Computed values

crystal & symmetry & system & method & remark & isotropic ²⁷Al HFCC [MHz] & axial part b of the aluminum-27 hyperfine interaction (A∥ = A$_{iso}$ + 2b) [MHz] \\
\hline
wurtzite AlN & P63mc & Cr on Al's site, charge -1, spin 2, about C3v symmetry, nucleus: Al with 4 N at 1.86 to 1.91 Å, 3.08 Å from the atom with the most spin, mean of 3 alike & PBEsol on HSE06 geometries & the isotropic part lacks core polarization & 5.49 & 0.54 \\